r²SCAN run on orthorhombic Mg2Pd8Sb (space group Immm) finished: average interband ε₂ between 800 and 2500 nm = 40
r²SCAN run on orthorhombic Au10Ga2Sr (space group Fmmm) finished: distance between the nearest gold and gallium atoms = 2.71 Å, nearest-neighbour Au–Au distance = 2.76 Å, distance between the nearest strontium and gold atoms = 3.19 Å